Task: estimate the PET-OMat-S (machine-learned potential) result for In₂Al₂GaN₅ (space group C2).
Answer: average volume per atom 12.8 Å³ per atom